DFT results

1. CuAlBr₄ (space group P-42c, #112): r2SCAN and r2SCAN+rVV10 ω_LO,max 414 cm^-1
2. ordered Ba₀.₅Sr₀.₅ZnOTe (space group P3m1, #156): DFT-r2SCAN ω_LO,max 584 cm^-1